compound & symmetry & system & method & result \\
\hline
orthorhombic Ca$_{3}$GeS & Pnma, No. 62 & - & LDA & calculated minimum direct band gap 0.708 eV \\
ZnCr2O4 & Fd-3m & spins alternating (001) planes & PBE+U & largest on-site spin moment 2.815 Bohr magnetons \\